DFT results

formula; symmetry; case; functional; remark; result
monoclinic As2Co2O7; Cc; -; r²SCAN+U; the crystal is unstable; O2 release energy 2.77 eV per molecule
B2Co3O6 kotoite; -; -; r²SCAN+U; the crystal is unstable; O2 release energy 4.83 eV per molecule
monoclinic ClO4PSn2; P2_1; -; r²SCAN+rVV10; -; "O2 release energy 6.56 eV per molecule; mass of O2 liberated in step 1 per unit mass of starting material 17.4 %"
CaBi(PO4)Cl2; P-1; -; r²SCAN+rVV10; the crystal is unstable; O2 release energy 3.81 eV per molecule
Ra6Bi2O11; I-4; -; r2SCAN meta-GGA; -; "O2 release energy 2.70 eV per molecule; mass of O2 liberated in step 1 per unit mass of starting material 0.8 %"
Ac2FeAlO6; P4/nbm; -; r²SCAN+U; the crystal is unstable; O2 release energy 6.61 eV per molecule
cubic perovskite SrFeO3; Pm-3m; -; r2SCAN meta-GGA; -; "O2 release energy 2.04 eV per molecule; mass of O2 liberated in step 1 per unit mass of starting material 2.1 %"
orthorhombic Ni3O8P2; Cmce; -; r²SCAN+U; the crystal is unstable; O2 release energy 5.11 eV per molecule
cubic Ba2IrNaO6; Fm-3m; -; r2SCAN meta-GGA; -; "O2 release energy 2.20 eV per molecule; mass of O2 liberated in step 1 per unit mass of starting material 2.4 %"
Ba3Sb2O8; R-3m; -; HSE06 hybrid DFT; the crystal is unstable; O2 release energy 2.35 eV per molecule
monoclinic BaO3Te; P2_1/m; -; HSE06 hybrid DFT; -; "O2 release energy 3.75 eV per molecule; mass of O2 liberated in step 1 per unit mass of starting material 15.3 %"
monoclinic FeO6Sr2W; -; species: O2, start: crystal; r2SCAN meta-GGA; the crystal is unstable; O2 release energy 5.84 eV per molecule
cubic BaCsIrLaO6; F-43m; -; r2SCAN meta-GGA; the crystal is unstable; O2 release energy 1.42 eV per molecule
monoclinic K2NaO8RbRu2; P2_1/c; -; r2SCAN meta-GGA; the crystal is unstable; O2 release energy 1.16 eV per molecule
Zn2AuInO4; R3m; species: O2, start: crystal; r2SCAN meta-GGA; the crystal is unstable; O2 release energy 0.20 eV per molecule